First-principles data

We ran r²SCAN+rVV10 on the reaction H* + H* → H2(g) (recombinative desorption; both atoms leave one Si atom) with both atoms from the first of two neighbouring top atoms that aren't dimerised (SiH-H and SiH-H) on H/Si(001)-(2×1) with ε∥ = +3.0% (A = 2.51 nm² per surface cell) (remark: this method missed its lab check on barriers; the saddle may be that of another motion) and found that its activation barrier is 1.98 eV and its backward barrier from the adsorbed products is 0.06 eV.

When the etch step (*O)2SiF2 + HF(g) → (*O)SiF3 + *OH (HF breaking the Si-O back bond; once the site has reacted with 1 HF) on α-cristobalite SiO2(101) with 4.9 single silanols per nm² (1.63 nm² cell) is calculated with HSE06-D3(BJ)//r²SCAN+rVV10 (remark: r2SCAN+rVV10 missed its lab check on barriers; a higher saddle may lie on the way), the energy barrier from the adsorbed state is 1.48 eV, the energy of the TS referenced to the separated reactants is 0.86 eV and the reverse activation barrier, Ea,rev is 1.05 eV.